Simulation summary

Compound	Symmetry	Theory	Mean atomic volume [A^3/atom]
BeMg3B16	Pm	r²SCAN+rVV10	8.9